1. Sc-doped polar orthorhombic HfO₂ (Pca2₁) with Sc on 6.25% of cation sites and charge-compensating vacancies on 1.56% of O sites, stress-free, one quasi-random Hf30Sc2O63 cell, uniform polarization reversal through the tetragonal structure: r2SCAN (remark: the same calculation in r2SCAN+rVV10 missed its lab check; real films switch at far lower fields) intrinsic coercive field from the path's steepest slope (forward) 16.1 MV/cm, intrinsic coercive field from the path's steepest slope (backward) 15.2 MV/cm
2. GaSb (F4̄3m), (112) antiphase boundary, mean of two inequivalent boundaries: HSE06 on r2SCAN geometries (remark: not checked against measurements; the two boundaries charge each other, so it depends on their spacing) fault energy 326 mJ/m²
3. alpha-Si3N4 (P31c), interstitial B, with the pure elements as reservoirs: rev-vdW-DF2 with HSE06 band edges (remark: a lower state may be missing; the guest may have taken a host atom's site; not checked against measurements) formation energy with Fermi level in mid gap 4.40 eV, most stable charge with Fermi level in mid gap 1 e
4. gas-phase dissociative ionization e⁻ + NbMe3 → NbMe2⁺ + CH3 + 2 e⁻: CCSD(T)//ωB97X-D3(BJ) (remark: not checked against measurements) thermochemical threshold energy at 0 K 9.50 eV
5. (202̄1)[12̄10] symmetrical tilt boundary in hexagonal close-packed ruthenium: r2SCAN (remark: this method missed its lab check) grain boundary energy 1.03 J/m², excess volume per area 0.12 Å
6. AlH(CH3)F adsorbed on Al-terminated Al3Ta(110): r2SCAN+rVV10//rev-vdW-DF2 (remark: the same calculation in rev-vdW-DF2 missed its lab check on binding energies) harmonic free energy of adsorption at 10 Pa (200 °C) -0.94 eV, harmonic free energy of adsorption at 10 Pa (300 °C) -0.66 eV, harmonic free energy of adsorption at 10 Pa (400 °C) -0.38 eV
7. low quartz (SiO₂), C_O-C_O complex, charge +1, spin 1/2, about C1 symmetry, nucleus: Si with 3 O at 1.59 to 1.60 Å and 1 C at 1.88 Å, 3.08 Å from the atom with the most spin: HSE06 (remark: this charge is never the stable one; the isotropic part lacks core polarization) isotropic ²⁹Si hyperfine coupling a -87.7 MHz, axial ²⁹Si hyperfine coupling b (A∥ = a + 2b) -7.92 MHz
8. LuIrSn (P6̄2m), r2SCAN structure: PBEsol + Boltzmann transport with a constant relaxation time (remark: the same calculation in r2SCAN missed its lab check on Hall coefficients for a constant mean free path; a component's sign depends on the scattering that is assumed; so anisotropic that a polycrystal's value can lie far from the mean) ordinary weak-field Hall coefficient at 295 K (negative if electron-like) (field along a) 0.787 ×10⁻¹⁰ m³/C, ordinary weak-field Hall coefficient at 295 K (negative if electron-like) (field along c) 16.5 ×10⁻¹⁰ m³/C, ordinary weak-field Hall coefficient at 295 K (negative if electron-like) (averaged over directions) 6.01 ×10⁻¹⁰ m³/C
9. interstitial hydrogen near the interface between amorphous Al₂O₃ and the underlying amorphous InGaZnO₄, 4.5 Å into the amorphous InGaZnO4 from interface 1, bonded to 1 O at charge +1, bonded to 1 Ga at charge -1: HISS (remark: one site in one model; shallow levels aren't counted; its depth differs with its charge) stable charge across the gap of amorphous InGaZnO4 1 e
10. GdScO₃ with the perovskite structure, (001) film at 0% biaxial strain, space group Pnma, pseudocubic axes a ≤ b, single domain at 0 K and fixed strain: r2SCAN+rVV10 with PBEsol's Born charges and ε∞ (remark: not checked against measurements; functionals give different space groups) permittivity between fields of ±1 MV/cm (normal to the film) 23.3, polarization induced by 1 MV/cm (normal to the film) 1.98 μC/cm², energy density stored at 1 MV/cm (normal to the film) 0.99 J/cm³
11. splitting of molecularly adsorbed H₂ into 2 H adatoms on Al/Ir-terminated IrAl(110): RPBE//rev-vdW-DF2 (remark: it probably has a faster way to split; the saddle is mainly another motion than the bond's breaking) activation barrier from the adsorbed reactant 0.21 eV, energy of the transition state relative to the gas-phase reactant 0.22 eV
12. lone O atom on a substrate-free monolayer of hexagonal BN with one vacant B site: transition-state theory on HSE06-D3(BJ) on r2SCAN+rVV10 geometries (remark: not checked against measurements; a lower path may be missing; only between two bound sites, not for getting free; leaving the opening costs more; rough, by a factor of ten or more; no tunnelling) log10 of the rate of crossing the barrier through the sheet in s⁻¹ (from where it lands, 25 °C) 5.4, log10 of the rate of crossing the barrier through the sheet in s⁻¹ (from where it lands, 400 °C) 9.6